* hydrogenated amorphous silicon carbide (SiC:H) with 42% H (modelled as Si40C44H60), reaction Si-Si + HF → Si-F + H-Si of one molecule with one Si-Si bond, at one 2.4 Å bond picked as typical, with the attacked Si bonded to 1 H, 1 C and 2 Si, and the leaving Si to 3 C and 1 Si at angles of 89°, 111° and 119° to the bond, at the transition state: r²SCAN+rVV10 (remark: the glass is a bond-switching model; other bonds change too; the highest of 2 saddles) imaginary frequency ν‡ with the rest of the glass network frozen 916 cm-1, attacked silicon to leaving silicon distance 2.73 Å, d(Si–F) between the attacked atom and the F from the molecule 2.96 Å, distance d(F–H) between the molecule's F and the H being transferred 1.50 Å, separation between the departing silicon and the hydrogen being transferred 2.05 Å
* hydrogenated amorphous silicon nitride (SiN:H) with 20% H (modelled as Si44N62H26), reaction Si-N + H2S → Si-SH + H-N of one molecule with one Si-N bond, at one 1.75 Å bond picked as typical, with the attacked Si bonded to 4 N, and the leaving N to 3 Si at angles of 112° and 124° to the bond, at the transition state: r²SCAN+rVV10 (remark: the glass is a bond-switching model; other bonds change too; the attacked bond doesn't fully break) imaginary frequency ν‡ with the rest of the glass network frozen 1100 cm-1, internuclear distance r between the attacked silicon and the leaving nitrogen 1.84 Å, d(Si–S) between the attacked atom and the S from the molecule 2.69 Å, distance d(S–H) between the molecule's S and the H being transferred 1.66 Å, separation between the departing nitrogen and the hydrogen being transferred 1.32 Å
* organosilicate glass (SiCOH) with one methyl group to each Si (modelled as Si22C22O33H66), reaction Si-O + H2O → Si-OH + H-O of one molecule with one Si-O bond, at one 1.62 Å bond picked for a low transition state, with the attacked Si bonded to 3 O and 1 C, and the leaving O to 2 Si at an angle of 152° to the bond, at the transition state: r²SCAN+rVV10 (remark: the glass is a bond-switching model) imaginary frequency ν‡ with the rest of the glass network frozen 545 cm-1, internuclear distance r between the attacked silicon and the leaving oxygen 2.02 Å, d(Si–O) between the attacked atom and the O from the molecule 1.77 Å, distance d(O–H) between the molecule's O and the H being transferred 1.09 Å, separation between the departing oxygen and the hydrogen being transferred 1.34 Å